Calculated properties

* monoclinic Sn₆SSe₅ [#12], (010)-oriented surface, d_slab = 18.9 Å: HSE06 hybrid DFT calculated band gap 0.00 eV
* Ag4TeO4S [P213], As substituting for S, 1 in 4: SevenNet-l3i5 (machine-learned potential) substitution energy 1.39 eV
* tetragonal B₂CS [#122]: DFT (PBEsol) onset of strong absorption (10 per μm) 3.934 eV, reflectance at 589 nm 25.09 %, refractive index at 589 nm 3.007, extinction coefficient at 589 nm 0.002, refractive index at 193 nm 3.984, extinction coefficient at 193 nm 2.258
* hexagonal V₄ZnGeC₂ [#187], (112̄0)-oriented surface, d_slab = 7.3 Å: DFT-LDA density of states within about 0.2 eV of the Fermi level 0.867 states/eV per atom
* γ-titanium monoaluminide: HSE06 hybrid DFT density of states within about 0.4 eV of the Fermi level 0.588 states/eV per atom
* trigonal Bi₄As₂S₃ [#164], neutral Vac_S center (3-fold site), supercell size: 36 atoms, reference: pure elements: HSE06+D3(BJ) (remark: doubtful: it includes the strain energy of another functional's geometry) defect formation energy 1.96 eV
* tetragonal Rb₂AgAuH₆ [#139], (100)-oriented surface, d_slab = 11.7 Å: HSE06 hybrid DFT calculated smallest direct gap 3.700 eV
* monoclinic Sb₆SeTe₈ [#12], two-dimensional (2D) nanosheet, 1-layer slab: r²SCAN+D3(BJ) ionization energy 5.08 eV
* wurtzite copper(I) hydride: r2SCAN meta-GGA calculated widest gap near the Fermi level 0.874 eV, calculated gap between filled and empty levels 0.874 eV
* tetragonal YZrCo₂ [#123], W_Zr center, sublattice concentration 1/8: HSE06 hybrid DFT (remark: doubtful: it includes the strain energy of another functional's geometry) substitution energy 1.81 eV
* Ga4Al2AsSb5 [C2], (100) surface, 6.4 Å film: HSE06 hybrid DFT calculated band gap 0.62 eV
* Sc6PtSe2 [P-62m], neutral Pt-on-Sc antisite (4-fold site), 27-atom cell, from the pure elements: PET-OMat-S (machine-learned potential) defect formation energy -0.88 eV